Simulation summary

CH3CHI/Rh(111) precovered with hfac at a density of 1.3 nm⁻², 1.57 nm² cell, hfac: hexafluoroacetylacetonate by rev-vdW-DF2 → shortest bond from adsorbate C to surface Rh 2.02 Å, shortest bond from adsorbate I to surface Rh 2.67 Å, longest C-H bond length within the adsorbate 1.11 Å, C-C bond length within the adsorbate 1.51 Å, C-I bond length within the adsorbate 2.29 Å